DFT results

C₁₇H₁₈N₂O₂ in P-1 by r2SCAN+rVV10 -> per-atom electron population of the occupied C(2p) states 2.8, normalized first moment of the occupied C 2p projected density of states about the VBM -5.12 eV, per-atom electron population of the occupied H(1s) states 0.7, normalized first moment of the occupied H 1s projected density of states about the VBM -5.49 eV, per-atom electron population of the occupied O(2p) states 4.7, normalized first moment of the occupied O 2p projected density of states about the VBM -3.08 eV